HISS run on substitutional fluorine impurity (F_O) in an amorphous oxide of In and Zn in the atomic ratio 1:5, at an O site originally bonded to Zn at 1.96 Å, Zn at 1.99 Å, Zn at 2.01 Å, Zn at 2.09 Å (remark: a learned potential made the glass; not checked against measurements; one site in one model; includes a lasting rearrangement of the glass) finished: reaction energy ΔE for V_O (charge 0) + ½F2 → filled site (charge +1) with EF at the conduction band minimum (negative if favourable) = -5.21 eV, reaction energy ΔE for V_O (charge +2) + ½F2 → filled site (charge +1) with EF at the conduction band minimum (negative if favourable) = -5.17 eV
DD-PBE0 run on substitutional chlorine impurity (Cl_O) in an amorphous oxide of Ga and Zn in the atomic ratio 5:1, mean over sites (remark: a learned potential made the glass; not checked against measurements) finished: reaction energy ΔE for V_O (charge 0) + ½Cl2 → filled site (charge +1) with EF at the conduction band minimum (negative if favourable) = 0.07 eV
r²SCAN run on substitutional chlorine impurity (Cl_O) in an amorphous oxide of In and Zn in the atomic ratio 1:3, at an O site originally bonded to Zn at 1.92 Å, Zn at 2.15 Å, In at 2.17 Å, In at 2.43 Å (remark: a learned potential made the glass; not checked against measurements; one site in one model; includes a lasting rearrangement of the glass) finished: reaction energy ΔE for V_O (charge 0) + ½Cl2 → filled site (charge +1) with EF at the conduction band minimum (negative if favourable) = -2.42 eV, reaction energy ΔE for V_O (charge +2) + ½Cl2 → filled site (charge +1) with EF at the conduction band minimum (negative if favourable) = -1.89 eV